Computed values

compound & symmetry & case & method & remark & result \\
\hline
Si32P4O74 supercell representing PSG with Si/P = 8 & - & one Ne atom, lowest-energy site in one cell, centered 2.95 Å from the nearest atom of the pristine glass, shortest contact Ne–O 2.96 Å & r²SCAN on r²SCAN+rVV10 geometries & not checked against measurements; the glass is a bond-switching model & dissolution energy (referenced to the free gas, negative if favorable) -0.06 eV \\
the reaction Ir(acac)(CO)2(g) + 9/2 CH3OH(g) → Ir(s) + 4 CH3CHO(g) + 7/2 HCHO(g) + H2O(g) & - & acac: acetylacetonate & ωB97M-V with measured sublimation enthalpies & this method missed its lab check & ΔrH(298 K) 2.82 eV \\
beta-Ga2O3 (C2/m) containing 1.6×10²¹ tantalum atoms per cubic centimeter in place of 4.17% of its gallium atoms & - & uncharged dopants in a regular array, each next to 6 oxygen atoms, r2SCAN lattice as before doping, SOC ignored & DFT (r2SCAN) & not checked against measurements & magnetic moment per impurity atom 1.02 μ_B; Ta local moment 0.72 μ_B; local magnetic moment on the neighbors of Ta 0.00 μ_B \\
the gas-phase reaction InH2(SiH3) → InH2 + SiH3 & - & - & a collision-limit estimate on CCSD(T)//PBE0-D3(BJ) & not checked against measurements & common logarithm of an upper bound on the high-pressure-limit rate constant in s⁻¹ at 200 °C -12.4; common logarithm of an upper bound on the high-pressure-limit rate constant in s⁻¹ at 300 °C -7.4; common logarithm of an upper bound on the high-pressure-limit rate constant in s⁻¹ at 400 °C -4.0 \\
bcc W(100) with a single Ru adatom per supercell & - & surface cell area 161 Å² & r²SCAN + Boltzmann transport & this method missed its lab check; the bare face reconstructs in this cell & 1 − p, with p the Fuchs specularity parameter (0 for specular reflection) 0.655; Δρ·d per surface, thick-film limit 12.75 μΩ cm nm; diffuse scattering cross section per defect 36.8 Å²; surface-defect resistivity increase times thickness, referred to the clean surface, per 1 nm⁻² of defects 7.15 μΩ cm nm \\
hydroxyl-terminated hexagonal La2O3(0001) with a surface OH density of 10.0 nm⁻² & - & C atom (in C4H12HfN2; bonded to 3 H and N; one of 4 alike) of the adsorbed product of the step O-H* + O-Hf(NMe2)3* → (O)2Hf(NMe2)2* + HNMe2 (earlier: Hf(NMe2)4 binds at O-H and loses NMe2 as HNMe2), adsorbed at an areal density of 0.83/nm² & PBEsol ΔSCF on r²SCAN+rVV10 geometries & its lab check passed, but had no case like this; one of several forms of this termination; the surface is metastable, as it has a lower form; the product may have lower forms; a little less sure, as it converged slowly & C 1s core ionization energy (relative to the vacuum level of the surface with no adsorbate, calibrated using one experimental peak) 289.25 eV \\
isolated Zn⁰–Se⁰ atom pair & - & lowest-energy electronic solution found, vs. two non-interacting atoms & scalar-relativistic Hartree-Fock & not checked against measurements & interaction potential at an internuclear distance of 0.6 Å 901.1 eV; interaction potential at an internuclear distance of 0.7 Å 530.2 eV; interaction potential at an internuclear distance of 0.8 Å 299.3 eV; interaction potential at an internuclear distance of 0.9 Å 172.8 eV; interaction potential at an internuclear distance of 1 Å 104.1 eV; interaction potential at an internuclear distance of 1.1 Å 64.98 eV \\
ZnTe & F-43m & Ge on Te's site & G0W0@r²SCAN + r²SCAN+rVV10 relaxation energies & spin-orbit coupling matters here, and is left out; may be too deep; a doubtful quasiparticle; not converged with the cell's size; not checked against measurements & E(0/+1) - E_VBM 0.42 eV \\
pristine W(110) compared with an amorphous Si3N4 surface carrying 4.3 NH2 and 4.3 NH groups per nm² & - & initial uptake of tetrakis(dimethylamido)molybdenum after the inhibitor aniline (100 Pa; a layer with a one-molecule gap in each cell wherever it stays), under 10 Pa of precursor & transition-state theory on optB88-vdW//r²SCAN+rVV10 (no better than guessing on published processes) & r2SCAN+rVV10 missed its lab check on sticking probabilities; first steps on ideal surfaces, not a film's selectivity; one patch of a glass that a learned potential made; the reference surface relaxed to a lower form; the slab has a lower form; this approach missed its lab check on selectivity; uptake on W(110) may be too high & log10[uptake rate on W(110) / uptake rate on Si3N4] at 150 °C 3.6; log10[uptake rate on W(110) / uptake rate on Si3N4] at 250 °C 4.2; log10[uptake rate on W(110) / uptake rate on Si3N4] at 350 °C 4.6 \\
4H-silicon carbide & P63mc & interstitial platinum diffusion, path: the lowest for long-range travel within one plane, charge 0 & DFT (r2SCAN) & not checked against measurements & Em(ΔV/V0 = -1.5%, hydrostatic strain) 0.983 eV; Em(ΔV/V0 = +1.5%, hydrostatic strain) 0.922 eV; migration energy at -2% biaxial strain in the (001) plane 0.930 eV; migration energy at +2% biaxial strain in the (001) plane 0.910 eV; migration energy at -1% strain under uniaxial stress along [100], most favorable orientation 0.906 eV; migration energy at +1% strain under uniaxial stress along [100], most favorable orientation 0.963 eV \\
CH4 adsorbed on Al-terminated θ-CuAl2(001) & - & - & RPBE//rev-vdW-DF2 & the same calculation in rev-vdW-DF2 missed its lab check & adsorption energy (negative values indicate binding) 0.05 eV \\
free-standing (111) slab of monoclinic (P21/c) HfO2 with 5 cation layers & - & 4 H2O adsorbed on each surface per 49 Å² cell & r²SCAN+rVV10 & this method missed its lab check & E_surf (mean of both faces, relative to the crystal and free H2O at 0 K) -0.16 J m⁻²; energy of adsorption on the initially bare film, per H2O (negative when energetically favoured) -1.430 eV \\
amorphous In-Ga-O with In:Ga = 1:2 & - & Ga atom (bonded to 4 O; 3.65 Å from the defect) at an O vacancy (charge +2; the missing O was bonded to 1 In and 2 Ga; nearest metals Ga at 1.7 Å, Ga at 1.9 Å, In at 2.2 Å, In at 3.2 Å and Ga at 3.5 Å) & LAK on r²SCAN geometries & such values missed their lab check; a learned potential made the glass & ⁷¹Ga C_Q -13.7 MHz \\
non-crystalline In–Ga–Zn oxide with [In]:[Ga]:[Zn] = 2:2:1 & - & Zn atom (bonded to 5 O; 2.55 Å from the defect) at interstitial H (charge +1; as a hydroxyl; nearest metals Ga at 2.4 Å, Zn at 2.5 Å, Ga at 2.5 Å, Ga at 2.8 Å and In at 2.9 Å) & LAK on r²SCAN geometries & such values missed their lab check; a learned potential made the glass; includes a lasting rearrangement of the glass & ⁶⁷Zn quadrupole coupling C_Q (eQV_zz/h) 15.5 MHz \\
amorphous phase of InGaZnO4 (3 K/ps quench) & - & Zn atom (bonded to 4 O; 3.92 Å from the defect) at an O vacancy holding one H (charge -1; as H on metal; the missing O was bonded to 2 In and 1 Ga; nearest metals Ga at 1.7 Å, In at 1.8 Å, In at 2.2 Å, Ga at 3.3 Å and Zn at 3.5 Å) & LAK on r²SCAN geometries & such values missed their lab check; a learned potential made the glass; it may ionize in a larger cell; metals trap two of the electrons, and in HSE06 such forms are almost never as stable as charge +1 & ⁶⁷Zn quadrupole coupling C_Q (eQV_zz/h) -24.3 MHz \\
borophosphosilicate glass with three B and two P to 14 Si (modelled as Si28B6P4O75) & - & reaction P-O + HF → P-F + H-O of one molecule with one P-O bond, at one 1.56 Å bond picked as typical, with the attacked P bonded to 4 O, and the leaving O to 1 P and 1 Si at an angle of 134° to the bond & r²SCAN on r²SCAN+rVV10 geometries & barely checked against measurements; the glass is a bond-switching model; probably about 0.2 eV too low, to judge by coupled cluster on molecules; the highest of 2 saddles; the H passes by way of another atom; a higher saddle may lie on the way & E(TS) − E(free molecule) − E(empty glass) 0.98 eV; activation barrier ΔE‡ referenced to the molecule's most stable precursor state at the bond 1.43 eV \\
the reaction CH* → C* + H* on Ru(10-15) & - & - & optB88-vdW//rev-vdW-DF2 & the same calculation in rev-vdW-DF2 missed its lab check & activation barrier relative to the adsorbed reactant 0.93 eV \\
beta-silicon nitride & - & interstitial potassium atom & DD-RSH-CAM & this charge state isn't settled & d_min(K–N), q = -1 2.48 Å \\
product complex of the gas-phase oxygen transfer Ru(C6H6) + N2O → RuO(C6H6) + N2 & - & S = 1 & PW6B95-D3(BJ)//ωB97X-D3(BJ) (ωB97X-V for some structures) & not checked against measurements & enthalpy relative to the separated reactants at 298 K -285.0 kJ/mol \\
ZnO:Y (P63mc, [Y] = 1.2×10²¹ cm⁻³, 2.78% of Zn sites) & - & periodically doped with neutral impurities, r2SCAN cell parameters from before doping, excluding SOC & HSE06 on r²SCAN geometries & not checked against measurements & electron Fermi energy (EF − Ec) with the donors replaced by host atoms and their electrons compensated by jellium 1.214 eV \\
amorphous Ga-Zn-O with Ga:Zn = 1:1 & - & Ga atom (bonded to 4 O; 3.61 Å from the defect) at an O vacancy (charge 0; the missing O was bonded to 1 Ga and 3 Zn; nearest metals Ga at 1.6 Å, Zn at 1.8 Å, Zn at 2.5 Å, Zn at 2.7 Å and Ga at 3.6 Å) & LAK on r²SCAN geometries & such values missed their lab check; a learned potential made the glass & ⁷¹Ga C_Q 26.0 MHz \\
clean C54 TiSi2(001) surface & - & surface Ti atom (bonded to 8 Si, and to N of the adsorbate; 0.1 Å above the adsorbate-free surface's top heavy atom) beside intact adsorbed NMe3, adsorbed at an areal density of 0.64/nm² & RPBE ΔSCF on r²SCAN+rVV10 geometries & its lab check passed, but had no case like this; the thin slab distorts; the surface is metastable, as it has a lower form; its calibration, in a metal, may not carry over & BE(Ti 2p3/2) relative to the Fermi edge with single-line experimental calibration 454.07 eV \\
unimolecular decomposition of CH2FCH2(g) to C2H4(g) and F(g) & - & parent molecule: 2-fluoroethyl radical & CCSD(T)//ωB97X-D3(BJ) & not checked against measurements & bond dissociation energy (BDE) at 0 K 1.93 eV \\
the product complex of the gas-phase reaction Hf(CH3O)(MeCp)2(CH3) + B(OH)(OSiH3)2 → Hf(OB(OSiH3)2)(MeCp)2(CH3) + CH3OH & - & singlet; second reactant: a molecular model of boron's hydroxyl; surface modeled: silica & ωB97X-D3(BJ) & - & S_rel (298 K, 1 bar, separated reactants as zero) -180.2 J/(mol K); net charge of the first reactant fragment from Hirshfeld population analysis 0.18 e \\